First-principles data

HfZr4Zn [P4/mmm, No. 123]
functional: DFT-r2SCAN
lattice parameter a: 3.223 Å
c: 12.50 Å
density ρ: 7.784 g/cm³
average nearest-neighbour interatomic distance: 3.042 Å
minimum nearest-neighbour distance: 2.906 Å